## HfSeS on MoTe2
HSE06 with r2SCAN's spin-orbit shift results
calculated lower sheet's gap: 1.37 eV
calculated upper sheet's gap: 1.41 eV

## PtTeS on PtSSe
HSE06 with r2SCAN's spin-orbit shift results
calculated lower sheet's gap: 2.11 eV
calculated upper sheet's gap: 1.23 eV

## 1L-YOI/1L-HfSe3
HSE06 with r2SCAN's spin-orbit shift results
calculated lower sheet's gap: 1.05 eV
calculated upper sheet's gap: 4.44 eV

## 1L-GaS/1L-Cu2WS4
HSE06 with r2SCAN's spin-orbit shift results
calculated lower sheet's gap: 2.48 eV
calculated upper sheet's gap: 3.30 eV